ZrSe3 (P21/m, No. 11) | r²SCAN+rVV10 | magnetic moment per atom: 0.00 μB/atom
Mg2Cd3TeS4 (Cm, No. 8) | r²SCAN | magnetic moment per atom: 0.00 μB/atom
half-Heusler LiCdAs (F-43m) | r²SCAN | magnetic moment per atom: 0.00 μB/atom
AlTeI (P21/c, No. 14) | r²SCAN | magnetic moment per atom: 0.00 μB/atom
Ta2MoOs (Fm-3m, No. 225) | r²SCAN | magnetic moment per atom: 0.00 μB/atom
ZnGeAsP (I212121, No. 24) | r²SCAN | magnetic moment per atom: 0.00 μB/atom
Sc4GeSe3 (I4/mmm, No. 139) | r²SCAN+rVV10 | magnetic moment per atom: 0.00 μB/atom
BaAl4S7 (Pmn21) | HSE | magnetic moment per atom: 0.00 μB/atom
YTiSi (F-43m, No. 216) | r²SCAN | magnetic moment per atom: 0.00 μB/atom
PbAs2O6 (P-31m, No. 162) | r²SCAN | magnetic moment per atom: 0.00 μB/atom
MnCoAl5 (P4/mmm, No. 123) | r²SCAN (remark: the magnetic order is undecided) | magnetic moment per atom: 0.50 μB/atom
Li2Ni3Zn4 (P-3m1) | r²SCAN | magnetic moment per atom: 0.00 μB/atom